We ran transition-state theory on RPBE//r2SCAN+rVV10 on the reaction H(g) + H* → H2(g) (abstraction by a radical) at a surface C atom on H-covered (000-1) face of 4H-SiC (0.98 nm² cell) (remark: r2SCAN+rVV10 missed its lab check on barriers) and found that its log10 of the rate of crossing the barrier in s⁻¹ (from the gas at 1 Torr, per free site, 1100 °C) is 5.4. When the etch step (*N)2(*NH)SiF + HF(g) → (*N)2SiF2···*NH2 (HF adding across the Si-N back bond (to *NH), with a neighbouring group of the surface as the proton's relay) on β-Si₃N₄(0001) with OH and NH coverages of 6.0 and 6.0 nm⁻² (1.50 nm² cell) is calculated with transition-state theory on r2SCAN+rVV10 (remark: this method missed its lab check on barriers; the surface is metastable, as it has a lower form), the log10 of the rate of crossing the barrier in s⁻¹ (from the gas at 1 Torr, per free site, 25 °C) is -9.1, the log10 of the rate of crossing the barrier in s⁻¹ (from the gas at 1 Torr, per free site, 250 °C) is -4.4, the log10 of the rate of crossing the barrier in s⁻¹ (from the gas at 1 Torr, per free site, 600 °C) is -1.8, the log10 of the rate constant of crossing the barrier in s⁻¹ (from the adsorbed state, 25 °C) is -7.8, the log10 of the rate constant of crossing the barrier in s⁻¹ (from the adsorbed state, 250 °C) is 0.7 and the log10 of the rate constant of crossing the barrier in s⁻¹ (from the adsorbed state, 600 °C) is 5.1. When the etch step *AsH + HBr(g) → Br (on 2 Ga) + *AsH-H (HBr splitting its H-Br bond) on GaAs(100)-(2×2), ending in As dimers with one H each (1.28 nm² cell) is calculated with transition-state theory on rev-vdW-DF2//r2SCAN+rVV10 (remark: not checked against measurements), the log10 of the rate of crossing the barrier in s⁻¹ (from the gas at 1 Torr, per free site, 25 °C) is -1.8, the log10 of the rate of crossing the barrier in s⁻¹ (from the gas at 1 Torr, per free site, 250 °C) is 0.3, the log10 of the rate of crossing the barrier in s⁻¹ (from the gas at 1 Torr, per free site, 600 °C) is 1.5, the log10 of the rate constant of crossing the barrier in s⁻¹ (from the adsorbed state, 25 °C) is 3.0, the log10 of the rate constant of crossing the barrier in s⁻¹ (from the adsorbed state, 250 °C) is 7.1 and the log10 of the rate constant of crossing the barrier in s⁻¹ (from the adsorbed state, 600 °C) is 9.4. We ran transition-state theory on HSE06-D3(BJ)//r2SCAN+rVV10 on the reaction Ge2H6(g) → GeH3* + GeH3* (dissociative adsorption; GeH3 goes to the Ge adatom and GeH3 to the Ge rest atom) at an adatom and the nearest rest atom (bare Ge and bare Ge) on 2×2 adatom structure of clean Ge(111) (1.66 nm² cell) (remark: r2SCAN+rVV10 missed its lab check on barriers) and found that its log10 of the rate of crossing the barrier in s⁻¹ (from the gas at 1 Torr, per free site, 300 °C) is -1.0, its log10 of the rate of crossing the barrier in s⁻¹ (from the gas at 1 Torr, per free site, 400 °C) is -0.5, its log10 of the rate of crossing the barrier in s⁻¹ (from the gas at 1 Torr, per free site, 500 °C) is -0.1, its log10 of the rate constant of crossing the barrier in s⁻¹ (from the adsorbed state, 300 °C) is 4.6, its log10 of the rate constant of crossing the barrier in s⁻¹ (from the adsorbed state, 400 °C) is 5.7 and its log10 of the rate constant of crossing the barrier in s⁻¹ (from the adsorbed state, 500 °C) is 6.5. We ran transition-state theory on rev-vdW-DF2//r2SCAN+rVV10 on the reaction O-H* + TaCl5 → O-TaCl4* + HCl (first ligand exchange) on α-cristobalite SiO2(101) with 4.9 single silanols per nm² (1.63 nm² cell) (remark: r2SCAN+rVV10 missed its lab check on barriers; the products lie above the transition state) and found that its log10 of the rate of crossing the barrier in s⁻¹ (from the gas at 1 Torr, per free site, 200 °C) is 4.1, its log10 of the rate of crossing the barrier in s⁻¹ (from the gas at 1 Torr, per free site, 300 °C) is 3.4, its log10 of the rate of crossing the barrier in s⁻¹ (from the gas at 1 Torr, per free site, 400 °C) is 2.8, its log10 of the rate constant of crossing the barrier in s⁻¹ (from the adsorbed state, 100 °C) is 6.6, its log10 of the rate constant of crossing the barrier in s⁻¹ (from the adsorbed state, 200 °C) is 7.8 and its log10 of the rate constant of crossing the barrier in s⁻¹ (from the adsorbed state, 300 °C) is 8.6. We ran transition-state theory on RPBE//r2SCAN+rVV10 on the reaction SiH2Cl2(g) → SiHCl2* + H* (dissociative adsorption; SiHCl2 goes to the Ge atom and H to the Si atom) at the two atoms of one dimer (bare Ge and bare Si) on clean Ge(001)-(2×1) (2.56 nm² cell) (remark: r2SCAN+rVV10 missed its lab check on barriers) and found that its log10 of the rate of crossing the barrier in s⁻¹ (from the gas at 1 Torr, per free site, 300 °C) is -4.9, its log10 of the rate of crossing the barrier in s⁻¹ (from the gas at 1 Torr, per free site, 400 °C) is -3.9 and its log10 of the rate of crossing the barrier in s⁻¹ (from the gas at 1 Torr, per free site, 500 °C) is -3.2. When the reaction SiHCl3(g) → SiCl3* + H* (dissociative adsorption) at two neighbouring atoms of a step's edge (bare Si and bare Si) on otherwise H-covered Si(001)-2×1 with unrebonded SB steps (4.73 nm² cell) is calculated with transition-state theory on rev-vdW-DF2//r2SCAN+rVV10 (remark: r2SCAN+rVV10 missed its lab check on barriers; a spin crossing wasn't calculated; its electronic state is in doubt), the log10 of the rate of crossing the barrier in s⁻¹ (from the gas at 1 Torr, per free site, 400 °C) is 2.2, the log10 of the rate of crossing the barrier in s⁻¹ (from the gas at 1 Torr, per free site, 600 °C) is 2.2, the log10 of the rate of crossing the barrier in s⁻¹ (from the gas at 1 Torr, per free site, 800 °C) is 2.2, the log10 of the rate of crossing the barrier in s⁻¹ (from the gas at 1 Torr, per free site, 1000 °C) is 2.2, the log10 of the rate constant of crossing the barrier in s⁻¹ (from the adsorbed state, 400 °C) is 10.7 and the log10 of the rate constant of crossing the barrier in s⁻¹ (from the adsorbed state, 600 °C) is 11.1. We ran transition-state theory on HSE06-D3(BJ)//r2SCAN+rVV10 on the etch step *In + *OH + HBr(g) → *In-Br + H2O(g) (HBr turning OH into H2O, with its Br going to In; once the site has reacted with 1 HBr) on bare a-InGaZnO₄ slab (1.16 nm² cell) (remark: not checked against measurements; one patch of a glass that a learned potential made; the reference surface relaxed to a lower form) and found that its log10 of the rate of crossing the barrier in s⁻¹ (from the gas at 1 Torr, per free site, 600 °C) is 3.9, its log10 of the rate constant of crossing the barrier in s⁻¹ (from the adsorbed state, 25 °C) is 5.9, its log10 of the rate constant of crossing the barrier in s⁻¹ (from the adsorbed state, 250 °C) is 8.7 and its log10 of the rate constant of crossing the barrier in s⁻¹ (from the adsorbed state, 600 °C) is 10.2. When the reaction SiHCl3(g) → SiHCl2* + Cl* (dissociative adsorption; SiHCl2 goes to the Ge atom and Cl to the Si atom) at the two atoms of one dimer (bare Si and bare Ge) on (001)-(2×1) surface of Si₀.₇₅Ge₀.₂₅ strained to silicon (−1.0%), hydrogen-terminated away from the reaction site (2.36 nm² cell) is calculated with transition-state theory on ωB97M-V//r2SCAN+rVV10 (remark: r2SCAN+rVV10 missed its lab check on barriers; one random arrangement of the alloy), the log10 of the rate of crossing the barrier in s⁻¹ (from the gas at 1 Torr, per free site, 400 °C) is 2.1, the log10 of the rate of crossing the barrier in s⁻¹ (from the gas at 1 Torr, per free site, 600 °C) is 1.9, the log10 of the rate of crossing the barrier in s⁻¹ (from the gas at 1 Torr, per free site, 800 °C) is 1.8, the log10 of the rate of crossing the barrier in s⁻¹ (from the gas at 1 Torr, per free site, 1000 °C) is 1.8, the log10 of the rate constant of crossing the barrier in s⁻¹ (from the adsorbed state, 400 °C) is 9.5 and the log10 of the rate constant of crossing the barrier in s⁻¹ (from the adsorbed state, 600 °C) is 10.0. We ran transition-state theory on rev-vdW-DF2//r2SCAN+rVV10 on the reaction GeH4(g) → GeH3* + H* (dissociative adsorption) at the two atoms of one dimer (bare Si and bare Si) on clean (001)-oriented Si₀.₂₅Ge₀.₇₅ surface with a 2×1 surface unit cell (2.51 nm² cell) (remark: r2SCAN+rVV10 missed its lab check on barriers; one random arrangement of the alloy) and found that its log10 of the rate of crossing the barrier in s⁻¹ (from the gas at 1 Torr, per free site, 300 °C) is 1.8, its log10 of the rate of crossing the barrier in s⁻¹ (from the gas at 1 Torr, per free site, 400 °C) is 2.0, its log10 of the rate of crossing the barrier in s⁻¹ (from the gas at 1 Torr, per free site, 500 °C) is 2.1, its log10 of the rate constant of crossing the barrier in s⁻¹ (from the adsorbed state, 300 °C) is 9.0, its log10 of the rate constant of crossing the barrier in s⁻¹ (from the adsorbed state, 400 °C) is 9.5 and its log10 of the rate constant of crossing the barrier in s⁻¹ (from the adsorbed state, 500 °C) is 9.8. We ran transition-state theory on ωB97M-V//r2SCAN+rVV10 on the reaction In(CH3)3(g) + H* → In(CH3)2* + CH4(g) (exchange with a surface group; the molecule's C atom bonds to the surface group's H atom, and the rest of the molecule stays on the surface) at a surface N atom on H/GaN(000-1) (H on three top atoms in four, 1.05 nm² cell) (remark: not checked against measurements) and found that its log10 of the rate of crossing the barrier in s⁻¹ (from the gas at 1 Torr, per free site, 700 °C) is 1.8, its log10 of the rate of crossing the barrier in s⁻¹ (from the gas at 1 Torr, per free site, 900 °C) is 1.6, its log10 of the rate of crossing the barrier in s⁻¹ (from the gas at 1 Torr, per free site, 1100 °C) is 1.5, its log10 of the rate constant of crossing the barrier in s⁻¹ (from the adsorbed state, 700 °C) is 6.3, its log10 of the rate constant of crossing the barrier in s⁻¹ (from the adsorbed state, 900 °C) is 7.6 and its log10 of the rate constant of crossing the barrier in s⁻¹ (from the adsorbed state, 1100 °C) is 8.6. We ran transition-state theory on rev-vdW-DF2//r2SCAN+rVV10 on the etch step SF6(g) → F (on 3 Mo) + SF5 (near the surface, with no covalent bond to it), where the SF5 is held as an anion (SF6 breaking its S-F bond) on monolayer MoS2, with one top S in 16 missing (1.40 nm² cell) (remark: not checked against measurements) and found that its log10 of the rate of crossing the barrier in s⁻¹ (from the gas at 1 Torr, per free site, 25 °C) is -1.0, its log10 of the rate of crossing the barrier in s⁻¹ (from the gas at 1 Torr, per free site, 250 °C) is 0.9, its log10 of the rate of crossing the barrier in s⁻¹ (from the gas at 1 Torr, per free site, 600 °C) is 2.2, its log10 of the rate constant of crossing the barrier in s⁻¹ (from the adsorbed state, 25 °C) is 5.3, its log10 of the rate constant of crossing the barrier in s⁻¹ (from the adsorbed state, 250 °C) is 8.7 and its log10 of the rate constant of crossing the barrier in s⁻¹ (from the adsorbed state, 600 °C) is 10.6.